Computed values

cubic ZrCaO₃ (Pm-3m) by DFT-PBEsol → mean clamped-ion dielectric constant 4.698, n∞ (orientational average) 2.167, optical anisotropy Δn (ne − no) 0.000; vs experimental value: ZrCaO3 (orthorhombic perovskite, Pnma): refractive index = 2.06 (at 589 nm, greatest principal value)
ordered Mg₀.₂₅Zn₀.₇₅O (Amm2) by DFT-PBEsol (remark: doubtful) → mean clamped-ion dielectric constant 4.212, n∞ (orientational average) 2.052
PbZrBa₂O₆ (Fm-3m), at 5 GPa by DFT-PBEsol → mean clamped-ion dielectric constant 5.087, n∞ (orientational average) 2.256, optical anisotropy Δn (ne − no) 0.000
AlIn₂As₃ (Imm2), on the lattice of In2AlP3 by DFT-PBEsol (remark: doubtful) → mean clamped-ion dielectric constant 11.51, n∞ (orientational average) 3.393
Ba₃BPO₃ (P6₃/mmc), -1% biaxial strain in the (0001) plane by DFT (LDA) → mean clamped-ion dielectric constant 5.319, n∞ (orientational average) 2.306
BiLi₆As (P4/mmm) by DFT-PBE (remark: doubtful) → mean clamped-ion dielectric constant 10.71, n∞ (orientational average) 3.272
ordered Cd₀.₅Zn₀.₅S₀.₅Se₀.₅ (Pmm2) by DFT-PBE (remark: doubtful) → mean clamped-ion dielectric constant 6.935, n∞ (orientational average) 2.633
HfPtS4 (P2/m) by PBE+D3(BJ) (remark: doubtful) → mean clamped-ion dielectric constant 12.48, n∞ (orientational average) 3.533
wurtzite AlAs (P63mc), +3.6% biaxial strain in the (10-10) plane by DFT-PBEsol (remark: doubtful) → mean clamped-ion dielectric constant 10.04; vs experimental value: unstrained AlAs (zincblende, F-43m): electronic permittivity = 8.16
tetragonal BaC₂ by DFT-PBEsol → mean clamped-ion dielectric constant 3.510
AlBaSiH (P3m1), -1% biaxial strain in the (0001) plane by DFT-PBE (remark: doubtful) → mean clamped-ion dielectric constant 13.93, n∞ (orientational average) 3.732
Ti2Si3C5 (P3m1), -0.5% uniaxial strain along [0001] by DFT (r2SCAN) → mean clamped-ion dielectric constant 10.30, n∞ (orientational average) 3.209